First-principles data

Mg3CdSe4 [P-43m]
functional: r2SCAN
formation energy: -1.29 eV per atom

AgMg2AlTe4 [I-42m]
functional: r2SCAN+rVV10
formation energy: -0.71 eV per atom